Crystal & Space group & Case & Method & Result \\
\hline
ordered In$_{0.5}$Al$_{1.5}$O$_{3}$ & No. 8 & biaxial ε$_{∥}$ = -1%, (001) plane & HSE06@PBE & calculated E$_{g}$ (direct) 5.072 eV \\
tetragonal W$_{5}$Si$_{3}$ & - & - & DFT (LDA) & volume per atom 14.0 Å³ per atom \\